Crystal; Space group; System; Theory; Remark; Result
Al; No. 225; under uniaxial tension along [100], all other stress components relaxed; r²SCAN; past the first instability in r2SCAN; "strain energy (at 35% tensile strain) 348.7 meV/atom; strain energy (at 37.5% tensile strain) 382.6 meV/atom"
Si; No. 227; ordered alloy with Sn substituting for 1 of 8 Si atoms, P-43m Si7Sn cell, zero net charge, (111)[11-2] shear deformation with all other strains free to relax; r²SCAN; -; "strain energy (at 1.4% shear strain) 0.7 meV/atom; strain energy (at 3.5% shear strain) 4.2 meV/atom; strain energy (at 7% shear strain) 16.3 meV/atom; strain energy (at 10.5% shear strain) 35.3 meV/atom; strain energy (at 14% shear strain) 59.8 meV/atom; strain energy (at 17.5% shear strain) 88.7 meV/atom"
LiNbO3; R3c; LiNbO3-type structure, in tension along [10-1-1], other stresses relaxed; r²SCAN; -; "strain energy (at 11.2% tensile strain) 39.9 meV/atom; strain energy (at 12.5% tensile strain) 45.7 meV/atom"
WC; No. 187; structure type WC, tensile axis ∥ [2-1-10], other σij = 0; r²SCAN; -; "strain energy (at 1% tensile strain) 2.0 meV/atom; strain energy (at 2.5% tensile strain) 12.2 meV/atom; strain energy (at 5% tensile strain) 46.1 meV/atom; strain energy (at 7.5% tensile strain) 97.7 meV/atom; strain energy (at 10% tensile strain) 164.4 meV/atom; strain energy (at 12.5% tensile strain) 242.6 meV/atom"